formula; space group; case; theory; remark; result
gaseous SiMe2F(NHSiMe3); -; name: fluorodimethyl(trimethylsilylamino)silane; ωB97X-D3(BJ); -; "largest C-Si-N angle (at the central atom) 111 degrees; F-Si-N angle (at the central atom) 110 degrees"
In-Ga-Zn oxide (amorphous, 5:1:3 metal atomic ratio); -; "O atom (bonded to 4 In; 3.73 Å from the defect) at an O vacancy holding one H (charge +1; as H on metal; the missing O was bonded to 1 Ga and 2 Zn; nearest metals Ga at 1.9 Å, Zn at 2.0 Å, Zn at 2.3 Å, In at 3.0 Å and Ga at 3.4 Å)"; DFT-r2SCAN; "not checked against measurements; a learned potential made the glass; without the cell's charged background, about 0.2 eV higher per unit of positive charge; with the core hole its sign may differ"; "initial-state O 1s binding-energy shift (relative to its element's mean in the defect-free film) 0.29 eV; initial-state O 1s binding-energy shift (relative to the same atom without the defect) 0.08 eV"
Si(110), with one H on each top Si atom; -; reaction Si-H* + PCl3 → Si-PCl2* + HCl, 1.25 nm² cell; r2SCAN+rVV10; -; length of the new P-Si bond in the product 2.36 Å
bare monoclinic HfO2(-111); -; C atom (bonded to 2 C and N) of intact adsorbed aniline, coverage 0.76 per nm²; r2SCAN on r2SCAN+rVV10 geometries; -; "Bader charge of C (ground state) 0.23 e; Bader charge of C (with the core hole, counting its charge) -0.89 e; adsorbate's gain of Bader electrons with the core hole (which overstates the charge transfer) 0.15"
diamond(111), with one H on each top C atom; -; band of the antisymmetric C-H stretch of CH3 bonded to Si (6 modes per cell) at the reacting site after the step C-H* + SiMe3(NMe2) → C-SiMe3* + HNMe2, 0.9 nm² cell; r2SCAN+rVV10; the product may have lower forms; "harmonic wavenumber of the band's lowest mode 3073 cm-1; harmonic wavenumber of the band's highest mode 3104 cm-1; harmonic wavenumber (as seen by a field normal to the surface) 3080 cm-1; harmonic wavenumber (as seen by a field parallel to the surface) 3086 cm-1"
free-standing Hf0.5Zr0.5O2 slab (parent phase: polar orthorhombic Pca21, orientation: (011), cation layers: 8); -; polarized along c, alternating planes of hafnium and zirconium, 3 oxygen per 37 Å² of each face exchanged for 2 fluorine apiece; r2SCAN+rVV10; not checked against measurements; "change from the bulk in the spacing between cation layers 1 and 2 (counted from the polarization's positive face) -11.4 %; change from the bulk in the spacing between cation layers 2 and 3 (counted from the polarization's positive face) 7.4 %; change from the bulk in the spacing between cation layers 3 and 4 (counted from the polarization's positive face) 2.4 %; change from the bulk in the spacing between cation layers 4 and 5 (counted from the polarization's positive face) 0.5 %; change from the bulk in the spacing between cation layers 5 and 6 (counted from the polarization's positive face) -0.2 %; change from the bulk in the spacing between cation layers 6 and 7 (counted from the polarization's positive face) 2.1 %"
ZnCl2 bulk; Pna21; etch reaction ZnCl2(s) + PMe3(g) → ZnCl2(PMe3)(g); RPBE//r2SCAN+rVV10; only r2SCAN+rVV10 has a lab check's verdict; overall reaction energy per atom removed -0.29 eV
single-silanol-terminated (101) surface of α-cristobalite SiO2 with a hydroxyl density of 4.9 nm⁻²; -; etch step (*O)3SiF + CF2(g) → (*O)2SiF-CF2-*O (CF2 inserting into the Si-O back bond), cell area 1.63 nm²; transition-state theory on RPBE//r2SCAN+rVV10; r2SCAN+rVV10 missed its lab check on barriers; "log10 of the rate of crossing the barrier in s⁻¹ (from the gas at 1 Torr, per free site, 25 °C) -15.1; log10 of the rate of crossing the barrier in s⁻¹ (from the gas at 1 Torr, per free site, 250 °C) -8.2; log10 of the rate of crossing the barrier in s⁻¹ (from the gas at 1 Torr, per free site, 600 °C) -4.4; log10 of the rate constant of crossing the barrier in s⁻¹ (from the adsorbed state, 25 °C) -5.6"
Al3Ni; Pnma; carbon interstitial (C(i)); DFT-r2SCAN; not checked against measurements; "formation energy relative to that of C's most stable site (extreme Al-rich limit, where a native defect costs no energy) 0.51 eV; formation energy relative to that of C's most stable site (extreme Ni-rich limit, where a native defect costs no energy) 0.00 eV; formation energy relative to that of C's most stable site (chemical potentials midway between their two extremes) 0.00 eV"
niobium at the Σ11 (113)[1-10] symmetric tilt boundary of body-centered cubic Mo; -; A = 0.99 nm² per solute; RPBE; only its sign in r2SCAN was checked against measurements; Rice-Wang change in the work of separation per solute atom (negative if embrittling) (solute at its most stable site on either fracture surface) 0.42 eV
Cu6 cluster adsorbed on clean TaC(100); -; energetically best arrangement flat on the substrate; r2SCAN+rVV10; -; "shortest Cu-Cu distance within the cluster 2.38 Å; shortest distance to a surface C atom 1.94 Å; net Bader charge on the cluster -0.04 e; net Hirshfeld spin moment on the cluster 0.0 μB; adhesion energy against the free cluster frozen in this shape (positive if bound) 10.72 eV"
In-Ga-Zn oxide (amorphous, 10:1:1 metal atomic ratio); -; "O atom (bonded to 2 In and 2 Zn; 3.56 Å from the defect) at an O vacancy holding two H (charge +2; as one H on metal and a hydroxyl; the missing O was bonded to 3 In and 1 Zn; nearest metals In at 1.9 Å, In at 2.3 Å, Zn at 2.6 Å, In at 2.8 Å and In at 3.4 Å)"; DFT-r2SCAN; "such values missed their lab check; a learned potential made the glass"; "quadrupole coupling C_Q of ¹⁷O 2.13 MHz; field-gradient asymmetry η 0.32"
reaction Me-amd* + HI* → HMe-amd* + I* on Ir(111); -; HMe-amd: N,N'-dimethylacetamidine, Me-amd: N,N'-dimethylacetamidinate; harmonic transition-state theory on rev-vdW-DF2; this method missed its lab check on barriers; "log10 of the forward rate constant in s⁻¹ (200 °C, per site at unit coverages) 9.4; log10 of the forward rate constant in s⁻¹ (300 °C, per site at unit coverages) 9.8; log10 of the forward rate constant in s⁻¹ (400 °C, per site at unit coverages) 10.0; log10 of the backward rate constant in s⁻¹ (300 °C, per site at unit coverages) -1.0"
β-Si3N4(0001) with surface densities of 6.0 nm⁻² for NH2 and 6.0 nm⁻² for NH; -; "band of the bend of NH bonded to two Si (mixed with the antisymmetric Si-N stretch of NH bonded to two Si; the higher in wavenumber of 2 such; one mode per cell) at the reacting site after the step N-H* + MoCl5 → N-MoCl4* + HCl, 1.5 nm² surface cell"; DFT-PBEsol; "not checked against measurements; the product may have lower forms"; infrared intensity (per cell, field normal to the surface) 16 km/mol
the reaction AlH3(N(CH3)3)* → AlH3* + N(CH3)3* on Al-terminated γ-TiAl(110); -; -; harmonic transition-state theory on RPBE//rev-vdW-DF2; -; "log10 of the forward rate constant in s⁻¹ (200 °C) 4.8; log10 of the forward rate constant in s⁻¹ (300 °C) 6.3; log10 of the forward rate constant in s⁻¹ (400 °C) 7.3; log10 of the backward rate constant in s⁻¹ (300 °C, per site at unit coverages) 7.4; log10 of the reaction probability per collision from the gas (300 °C) -2.9"
clean RuAl(110); -; "C atom (bonded to 3 H and C; one of 2 alike) of intact adsorbed acetone, adsorption density 1.00 nm⁻²"; PBEsol ΔSCF on r2SCAN+rVV10 geometries; not checked against measurements; core-level C 1s binding-energy shift (relative to C bonded to 3 H and C in gaseous acetone, after adding the adsorbate-free surface's work function) -1.82 eV
one Cl atom replacing one O atom in a-InGaZnO4 at a reduced density of 5.53 g/cm³; -; where the host O had one 1.87 Å bond to Ga and three bonds to In of 2.11, 2.24 and 2.42 Å; HSE06 (relaxed in HSE06); "a learned potential made the glass; not checked against measurements; one site in one model; includes a lasting rearrangement of the glass"; "reaction energy of filling the O vacancy (negative if favourable) (from ½Cl2, charge 0 when empty and +1 when filled, Fermi level at the conduction band minimum) -0.91 eV; reaction energy of filling the O vacancy (negative if favourable) (from ½Cl2, charge +2 when empty and +1 when filled, Fermi level at the conduction band minimum) -1.09 eV"
4H-SiC; P63mc; Zn on C's site, 4H polytype, hexagonal (h) C site, neutral, 2 unpaired electrons, 1e20 defects/cm³; HSE06 (partly with r2SCAN force constants) + T-matrix and Boltzmann transport; "the same calculation in r2SCAN missed its lab check; leaves out scattering by the defect's spin or reorientation; from a small supercell, whose images affect the defect strongly"; "mean phonon-defect scattering rate from the mass change alone (2 THz) 0.29 ns⁻¹; mean phonon-defect scattering rate from the mass change alone (3 THz) 1.8 ns⁻¹; mean phonon-defect scattering rate from the mass change alone (4 THz) 7.8 ns⁻¹; mean phonon-defect scattering rate from the mass change alone (6 THz) 120 ns⁻¹; mean phonon-defect scattering rate from the mass change alone (8 THz) 120 ns⁻¹; mean phonon-defect scattering rate from the mass change alone (12 THz) 56 ns⁻¹"
rutile SnO2; P42/mnm; F on O's site next to Ga on Sn's site, charge 0; DFT-r2SCAN; -; "Bader charge of O (one atom 2.0 Å from the defect's centre) -1.27 e; Bader charge of O (mean over 2 atoms 2.2 Å from the defect's centre) -1.28 e; Bader charge of O (one atom 2.4 Å from the defect's centre) -1.28 e; Bader charge of Sn (one atom 2.6 Å from the defect's centre) 2.59 e; Bader charge of Sn (one atom 3.0 Å from the defect's centre) 2.59 e; Bader charge of O (mean over 3 atoms 3.1 Å from the defect's centre) -1.28 e"
Ru; P63/mmc; free-standing 0.8 nm diameter [0001] nanowire, 16 atoms per repeat, 300 K, current along the wire; DFT-r2SCAN; "not checked against measurements; magnetic here, unlike the bulk, perhaps spuriously"; "ballistic conductance 3.38 G₀; ballistic conductance per cross-sectional area 0.514 ×10¹⁵ S/m²; ratio to the bulk's ballistic conductance per area 0.306; ratio to the bulk's conductivity (at the same constant relaxation time) 0.117; share of the ballistic conductance in the better-conducting spin channel 50 %"
bare W(110) surface; -; "tetrakis(dimethylamido)hafnium adsorbed on a full inhibitor layer of benzotriazole (bound by benzotriazole → C6H5N3*; 2.0 per nm²), in-plane cell area 1.48 nm², pressure of the gas 10 Pa"; transition-state theory on r2SCAN+rVV10; "not checked against measurements; with estimated vibrations"; log10 of the equilibrium fractional coverage by the intact molecule, ignoring reactions (250 °C) -5.3
gaseous C2HF5⁺; -; doublet, cation of: pentafluoroethane; ωB97X-D3(BJ); -; "C-F bond length 1.277 Å; C-H bond length 1.098 Å; C-C distance 2.075 Å"
free-standing rutile (P42/mnm) TiO2(001) slab with 10 cation layers; -; 2×2 slab model with a 84 Å² cross section, 12 H2O added to each of its two faces; r2SCAN+rVV10; "not checked against measurements; some molecules are loosely bound and turn easily; sensitive to the arrangement of H"; "mean bond length of O bound to 2 cations (at the face with the lower vacuum level) 1.85 Å; mean Bader charge of O bound to 2 cations (at the face with the lower vacuum level) -1.13 e; mean bond length of OH bound to 1 cation (at the face with the lower vacuum level) 1.91 Å; mean Bader charge of OH bound to 1 cation (at the face with the lower vacuum level) -0.61 e; mean bond length of OH bound to 2 cations (at the face with the lower vacuum level) 1.99 Å; mean Bader charge of OH bound to 2 cations (at the face with the lower vacuum level) -0.62 e"
gaseous AlF2(CO); -; name: carbonyldifluoroaluminium; ωB97M-V//ωB97X-D3(BJ); not checked against measurements; adiabatic ionization energy 7.33 eV